Computed values

r2SCAN+rVV10 run on t-phase Hf0.5Zr0.5O2 (space group P42/nmc) with 6.25 cation% Y and 6.25 cation% P, stress-free, one quasi-random Hf14Zr14Y2P2O64 cell (remark: the tetragonal cell is distorted, and is tetragonal only on average) finished: CN_eff(P) = 4.0, mean bond length of phosphorus atoms = 1.562 Å, CN_eff(O) = 3.0, mean bond length of oxygen atoms = 2.062 Å